Calculated properties

r²SCAN on HSE06 geometries run on BN (space group F-43m), interstitial B, charge +2, spin 1/2, about C3v symmetry, nucleus: B with 4 N at 1.55 to 1.59 Å, 2.48 Å from the atom with the most spin (remark: this charge is never the stable one) finished: nuclear quadrupole coupling constant of ¹¹B = -0.43 MHz, atomic spin population (Voronoi partitioning) = 0.015 electrons